## W(110)/ZnO(10−10) (wurtzite type) stack
r²SCAN+rVV10 results
spacing: 1.98 Å

## CuAu(101)/WO3(001) (monoclinic tungsten trioxide type) stack
r²SCAN+rVV10 results
spacing: 1.80 Å

## Au(001) on TeO2(100) (paratellurite structure)
r²SCAN+rVV10 results
spacing: 2.51 Å

## Li(110) on Sr-ended SrZrO3(101) (orthorhombic perovskite structure)
r²SCAN+rVV10 results
spacing: 2.59 Å

## Pt(111) on LiCl(001) (rock salt structure)
r²SCAN+rVV10 results
spacing: 2.69 Å

## Ag(111)/NaTaO3(120) (orthorhombic perovskite type) stack
r²SCAN+rVV10 results
spacing: 2.13 Å

## Tl(0001) on AlPO4(10−12) (berlinite structure)
r²SCAN+rVV10 results
spacing: 2.89 Å

## Au(001)/Zr-terminated CaZrO3(010) (orthorhombic perovskite type) stack
r²SCAN+rVV10 results
spacing: 2.19 Å

## Pd(001)/Al2O3(100) (β-gallia structure) stack
r²SCAN+rVV10 results
spacing: 2.37 Å

## Rh(111)/Sr-terminated SrHfO3(101) (orthorhombic perovskite type) stack
r²SCAN+rVV10 results
spacing: 2.37 Å

## Nb(110)/HfO2(101) (tetragonal zirconia structure) stack
r²SCAN+rVV10 results
spacing: 1.38 Å

## Sn(100)/ZnTiO3(10−14) (ilmenite type) stack
r²SCAN+rVV10 results
spacing: 2.13 Å

## Cr(110)/LiF(001) (rock salt type) stack
r²SCAN+rVV10 results
spacing: 2.49 Å

## Pd(001) on SrF2(111) (fluorite structure)
r²SCAN+rVV10 results
spacing: 2.33 Å

## Bi(0001)/KCl(001) (rock salt type) stack
r²SCAN+rVV10 results
spacing: 3.74 Å

## Rh(111)/Sc2Si2O7(111) (thortveitite type) stack
r²SCAN+rVV10 results
spacing: 2.03 Å

## Sr(111)/Li2O(111) (antifluorite type) stack
r²SCAN+rVV10 results
spacing: 3.06 Å

## CuZn(110)/Y2SiO5(−111) (X2 oxyorthosilicate type) stack
r²SCAN+rVV10 results
spacing: 2.04 Å

## CoAl(110)/HfO2(−111) (baddeleyite structure) stack
r²SCAN+rVV10 results
spacing: 1.35 Å

## Cr(110)/Ca-terminated CaZrO3(010) (orthorhombic perovskite type) stack
r²SCAN+rVV10 results
spacing: 2.31 Å

## Ta(110)/Ta2O5(110) (B-type pentoxide type) stack
r²SCAN+rVV10 results
spacing: 1.23 Å

## W(110) on La2SiO5(−101) (X1 oxyorthosilicate structure)
r²SCAN+rVV10 results
spacing: 1.82 Å

## Pt(111)/Li3PO4(010) (lithiophosphate type) stack
r²SCAN+rVV10 results
spacing: 2.47 Å

## Au(111)/ZrO2(001) (baddeleyite structure) stack
r²SCAN+rVV10 results
spacing: 2.04 Å